Simulation summary

Ba2Sr3CaSi2O10 (Pmc21) by DFT-HSE06 -> density 5.02 g/cm³, energy above competing phases 36 meV/atom
SnPbCa3As2Se2 (No. 164) by r2SCAN+rVV10 -> density 5.22 g/cm³, energy above competing phases 6 meV/atom, cohesive energy 4.14 eV/atom
Sr2Ag2SeSF2 (Pmma) by r2SCAN+rVV10 -> density 5.85 g/cm³, energy above competing phases 4 meV/atom, cohesive energy 4.51 eV/atom
WRh2O6 (No. 162) by DFT-PBEsol -> density 8.71 g/cm³, energy above competing phases 76 meV/atom, states at Fermi level 0.08 per eV per atom